DFT results

| formula | space group | case | functional | remark | result | lab value |
|---|---|---|---|---|---|---|
| tetragonal Ag₂Li₂TiS₄ | I4̄2m | uniaxial ε_[001] = +2%, ε_⊥ = 0 | PBEsol | - | calculated smallest direct gap 2.029 eV | - |
| triclinic C₇H₆ClNO₂ | P1̄ | at 6 GPa | LDA | - | orientationally averaged effective hole mass (harmonic average) 1.991 m0 | - |
| monoclinic ScCoBC | Pm | Pm-type order, 100% pairs of dissimilar atoms | MACE-MPA-0 (machine-learned potential) | - | Debye temperature (elastic) 635.8 K | - |
| C2H4P4 | Cc | - | HSE06+D3(BJ) | doubtful: it includes the strain energy of another functional's geometry | heat of formation 0.18 eV atom⁻¹ | - |
| tetragonal SrNbPO₂ | P4/mmm | - | MACE-MPA-0 (machine-learned potential) | - | heat of formation -2.00 eV atom⁻¹ | - |
| 15R-SiC | - | under uniaxial strain of -1.6% in the [11̄00] direction | LDA | - | orientationally averaged effective hole mass (harmonic average) 0.724 m0 | unstrained SiC (phase not stated): hole mass = 1 m_e |
| orthorhombic ordered InP₀.₂Sb₀.₈ | Cmmm | - | MS-PBEl | - | average DOS within approximately ±0.2 eV of the Fermi level 0.489 states/eV per atom | - |
| tetragonal Mg₂TiNbIr₂Zn₂ | P4̄m2 | - | SOGGA | - | average DOS within approximately ±0.2 eV of the Fermi level 0.626 states/eV per atom | - |
| rutile SnO₂ | - | (100) plane strained biaxially by +3% | HSE06 | - | calculated energy gap 2.55 eV | unstrained SnO2 (P42/mnm): band gap = 3.5 eV (approximate) |
| monoclinic BaSb₃ | P2₁/c | - | revTPSS | - | heat of formation -0.53 eV atom⁻¹ | - |
| Zr3Bi2P | Cmcm | - | HSEsol | - | calculated energy gap 0.00 eV | - |
| rhombohedral La₂PdCuO₆ | R3̄ | - | PBEsol | - | volume per atom 12.0 Å3/atom | - |